DFT results

PBEsol run on rubidium gold bromide Rb3AuBr2 (No. 139), substitutional Na impurity at the Rb site (Na_Rb) (next to 4 Au and 2 Br), 1 in every 15 substituted finished: substitution energy E_sub = 0.49 eV
r2SCAN run on chromium titanium zirconium nitride CrTi2ZrN4 (No. 160), (11-20) face, 7.6 Å thick film finished: N(E) within ~0.2 eV of EF = 0.282 states/eV per atom, spin polarization near EF = 2.17 %, largest local magnetic moment (spin contribution) = 3.196 μB
LC-ωPBE run on VNCl4 (P-1), C substituting for N, 1 in 6 (remark: doubtful: differences from other cells or methods may come from unequal k-meshes, smearings or other settings) finished: largest local magnetic moment (spin contribution) = 1.053 μB
HSE06 run on cobalt gallium selenide Co4GaSe8 (No. 216) (remark: doubtful: it includes the strain energy of another functional's geometry) finished: ΔHf = -0.43 eV/atom
rMS-RPBEl run on Ta2MoGa (P4/mmm), (110) surface, 7.0 Å film (remark: doubtful: it includes the strain energy of another functional's geometry) finished: surface formation energy = 2.14 J/m2
rev-vdW-DF2 run on ordered CuSbSe0.5S0.5Te (No. 10) finished: average nearest-neighbor distance around Se (CN = 3) = 2.815 Å, average nearest-neighbor distance around S (CN = 3) = 2.682 Å
LDA run on titanium niobium carbide Ti3Nb2C4 (No. 12), (001) face, 13.1 Å thick film (remark: doubtful: it includes the strain energy of another functional's geometry) finished: surface formation energy = 2.87 J/m2
HISS run on lanthanum gallium antimonide La6GaSb2 (No. 189), (10-10) face, 14.7 Å thick film finished: work function = 2.86 eV